Simulation summary

CoFe2V3(PO4)6 in #1
functional: HSE06
theoretical least direct gap: 1.31 eV

CdHfSiO5 in #15
functional: HSE06
theoretical least direct gap: 4.69 eV
theoretical band gap with spin-orbit coupling: 4.62 eV
theoretical least direct gap with spin-orbit coupling: 4.68 eV

ordered AgTe0.5Se0.5S in #9
functional: HSE06
theoretical least direct gap: 1.89 eV
theoretical band gap with spin-orbit coupling: 1.80 eV
theoretical least direct gap with spin-orbit coupling: 1.86 eV

CaAu2P4 in Fddd
functional: HSE06
theoretical least direct gap: 1.00 eV
theoretical band gap with spin-orbit coupling: 0.43 eV
theoretical least direct gap with spin-orbit coupling: 1.03 eV

MgNiCoO4 in #74
functional: HSE06
theoretical least direct gap: 1.82 eV

Rb2Ca2USe6 in #12
functional: HSE06
theoretical least direct gap: 2.13 eV
theoretical band gap with spin-orbit coupling: 1.90 eV
theoretical least direct gap with spin-orbit coupling: 1.90 eV

Ba3Cr2O8 in #9
functional: HSE06
theoretical least direct gap: 2.30 eV

Ba7SiO4(BO3)3Br in P63mc
functional: r²SCAN
theoretical least direct gap: 4.99 eV